* YScAg2Sn2 (P3m1): r2SCAN imaginary part of the interband dielectric function at 3 eV 14, imaginary part of the interband dielectric function at 5 eV 8.8
* RbTl2UBr6 (R3): r2SCAN+U nearest-neighbour U–Br distance 2.93 angstrom, nearest-neighbour Tl–Br distance 3.29 angstrom, nearest-neighbour Rb–Br distance 3.36 angstrom
* TaCoNiGa (F-43m): r2SCAN partial DOS of Ta 5d states at EF per eV and Ta atom 0.51, partial DOS of Co 3d states at EF per eV and Co atom 0.47, partial DOS of Ni 3d states at EF per eV and Ni atom 0.60, partial DOS of Ga 4s states at EF per eV and Ga atom 0.009, partial DOS of Ga 4p states at EF per eV and Ga atom 0.11
* Sc2Ag3Sn3 (Pmmm): r2SCAN width of the energy range where the principal components of Re ε differ in sign 0.00 eV, interband ε2 averaged over 800–2500 nm 44